{"compound": "Ba2Co4Ge3As", "space_group": "Amm2, No. 38", "method": "r2SCAN meta-GGA", "barium 5p occupation number per atom": 6.0, "mean energy of the filled barium 5p states measured from the Fermi level [eV]": -13.87, "cobalt 3d occupation number per atom": 7.9, "mean energy of the filled cobalt 3d states measured from the Fermi level [eV]": -2.30, "germanium 4s occupation number per atom": 1.6, "mean energy of the filled germanium 4s states measured from the Fermi level [eV]": -8.88}
{"compound": "SiS2", "space_group": "P21/c", "method": "r2SCAN+rVV10", "average Bader volume of Si [Å^3]": 5.8, "average Bader volume of S [Å^3]": 31.4}
{"compound": "La5Si2Bi", "space_group": "I4/mcm, No. 140", "method": "r2SCAN meta-GGA", "minimum Si–Si interatomic distance [angstrom]": 2.64, "nearest-neighbour bond length d(La–Si) [angstrom]": 3.13, "nearest-neighbour bond length d(La–Bi) [angstrom]": 3.46}
{"compound": "Ni2ZnIn2", "space_group": "Immm, No. 71", "method": "r2SCAN meta-GGA", "imaginary part of the dielectric constant due to interband transitions at 3 eV": 19, "imaginary part of the dielectric constant due to interband transitions at 5 eV": 7.4}
{"compound": "Zr5Zn2Sb", "space_group": "I4/mcm, No. 140", "method": "r2SCAN meta-GGA", "enthalpy of formation [eV per atom]": -0.42}
{"compound": "Ta2Cr3Si", "space_group": "R-3m", "method": "r2SCAN meta-GGA", "imaginary part of the dielectric constant due to interband transitions at 0.5 eV": 74, "imaginary part of the dielectric constant due to interband transitions at 0.75 eV": 53, "imaginary part of the dielectric constant due to interband transitions at 1 eV": 46, "imaginary part of the dielectric constant due to interband transitions at 1.25 eV": 44, "imaginary part of the dielectric constant due to interband transitions at 1.5 eV": 40, "imaginary part of the dielectric constant due to interband transitions at 2 eV": 31}
{"compound": "Ag2Au4Zn9", "space_group": "P-3m1, No. 164", "method": "r2SCAN meta-GGA", "imaginary part of the dielectric constant due to interband transitions at 3 eV": 11, "imaginary part of the dielectric constant due to interband transitions at 5 eV": 3.0}
{"compound": "ScFe12", "space_group": "I4/mmm, No. 139", "method": "r2SCAN meta-GGA", "scandium 3d occupation number per atom": 1.9, "mean energy of the filled scandium 3d states measured from the Fermi level [eV]": -1.84, "iron 3d occupation number per atom": 6.8, "mean energy of the filled iron 3d states measured from the Fermi level [eV]": -2.38}
{"compound": "ZrPtGa", "space_group": "P-62m, No. 189", "method": "r2SCAN meta-GGA", "position of the reflectivity dip [nm]": 750, "reflectance at the dip [%]": 50}
{"compound": "CaCrO4", "space_group": "Cmcm", "method": "r2SCAN meta-GGA", "enthalpy of formation [eV per atom]": -2.51, "lab value": "CaCrO4 (tetragonal, I41/amd): formation enthalpy = -1379 kJ/mol"}
{"compound": "LaPd3B", "space_group": "P4mm, No. 99", "method": "r2SCAN meta-GGA", "density of electronic states at εF [per eV per atom]": 0.19}
{"compound": "Rb2NpO4", "space_group": "I4/mmm, No. 139", "method": "r2SCAN+U", "rubidium 4p occupation number per atom": 5.9, "occupied Rb 4p band centre relative to the VBM [eV]": -9.56, "neptunium 6d occupation number per atom": 1.7, "occupied Np 6d band centre relative to the VBM [eV]": -3.07, "neptunium 5f occupation number per atom": 3.6, "occupied Np 5f band centre relative to the VBM [eV]": -1.39}
{"compound": "SbI2Br3Cl6", "space_group": "C2/m", "method": "r2SCAN+rVV10", "average volume per atom [Å^3/atom]": 32.4}
{"compound": "KAg2SbSe4", "space_group": "I-42m", "method": "r2SCAN+rVV10", "nearest-neighbour bond length d(Sb–Se) [angstrom]": 2.50, "nearest-neighbour bond length d(Ag–Se) [angstrom]": 2.69, "nearest-neighbour bond length d(K–Se) [angstrom]": 3.33}
{"compound": "FeRhAl2", "space_group": "P4/mmm, No. 123", "method": "r2SCAN meta-GGA", "average volume per atom [Å^3/atom]": 12.9}
{"compound": "Ni2RuZn", "space_group": "P4/mmm, No. 123", "method": "r2SCAN meta-GGA", "average volume per atom [Å^3/atom]": 11.9}